DFT results

Compound  Space group  Method  Result
BaNpO2(PO4)·H2O  P21/c  r2SCAN+U  principal component of the electric field gradient at the barium site 8.10 ×10²¹ V/m²; Ba-site field-gradient asymmetry parameter 0.40; magnitude of CQ(Ba) 46.2 MHz; highest Ba NQR frequency 23.7 MHz; principal component of the electric field gradient at the phosphorus site 3.08 ×10²¹ V/m²; P-site field-gradient asymmetry parameter 0.82
copper scandium telluride CuScTe2  P2/m  r2SCAN+rVV10  cell volume per atom 25.2 Å3/atom
Ca-Pt-Zn compound CaPt2Zn3  P6/mmm  r²SCAN  density of states at the Fermi energy 0.33 per eV per atom
PbSn2Se2S  Fmm2  r2SCAN+rVV10  conduction-band effective mass 0.16 m_0
nickel scandium titanium oxide NiSc2TiO6  R3  r2SCAN+U  formation energy from the elements -3.19 eV atom⁻¹
La3IrC4  C2/m  r²SCAN  ρλ product along the least favorable axis 69.9 ×10⁻¹⁶ Ω m²
cesium bismuth indium iodide CsBiIn2I6  R3  r2SCAN+rVV10  ⟨V_Bader⟩(Cs) 43.2 Å^3; ⟨V_Bader⟩(Bi) 24.9 Å^3; ⟨V_Bader⟩(In) 31.2 Å^3; ⟨V_Bader⟩(I) 53.7 Å^3
Pd6ZnSb2  P-62m  r²SCAN  imaginary dielectric function ε2 (interband only) at 3 eV 12; imaginary dielectric function ε2 (interband only) at 5 eV 7.0
calcium rhodium platinum antimonide Ca2RhPt3Sb4  P-4m2  r²SCAN  width of the hyperbolic region 0.00 eV; mean imaginary part of the interband dielectric function from 800 to 2500 nm 31
yttrium manganese carbide YMn2C2  Fddd  r²SCAN  ρλ product along the least favorable axis 33.9 ×10⁻¹⁶ Ω m²
La3RhIr  C2/m  r²SCAN  modulus of elasticity in shear 17.6 GPa; E-modulus 47.7 GPa; Poisson's coefficient ν 0.36; D_calc 7.88 g/cm³; bulk modulus of elasticity 55.2 GPa; universal anisotropic index 0.36
Heusler SmAu2In  -  r²SCAN  Re(ε) at 633 nm -17; ε2 at 633 nm 11